La3CuSiSe7 [P63] by r²SCAN+rVV10 → hole mass (in the ab plane) 1.3 m_e, hole mass (along c) 5.0 m_e